DFT results

AlAuNiZr (#164)
functional: PET-OMat-S (machine-learned potential)
volume: 16.8 Å³ per atom